Computed values

GGA-PBEsol predicts that the band of the symmetric C-H stretch of CH3 bonded to O (3 modes per cell) at the reacting site before the step O-H* + O-Hf(OMe)3* → (O)2Hf(OMe)2* + MeOH (earlier: Hf(OMe)4 monomer binds at O-H and loses OMe as MeOH) on amorphous SiO2 surface model (OH coverage = 4.1 nm⁻²) (cell area 1.5 nm²) (remark: not checked against measurements; one small patch, and a learned potential made the glass) has an integrated IR absorption intensity per cell, polarised along the surface normal of 110 km/mol.